First-principles data

Within transition-state theory on HSE06-D3(BJ)//r2SCAN+rVV10, the reaction Si-H* + SiCl4 → Si-SiCl3* + HCl (ligand exchange on a hydrogen-ended surface) on H-terminated Si₀.₅Ge₀.₅(100)-(2×1) with one H per dimer atom (1.22 nm² supercell) (remark: not checked against measurements; one random arrangement of the alloy) is found to have a log k (base 10, s⁻¹) referenced to the adsorbed state, T = 300 °C of -3.6 and a log k (base 10, s⁻¹) referenced to the adsorbed state, T = 400 °C of -1.1.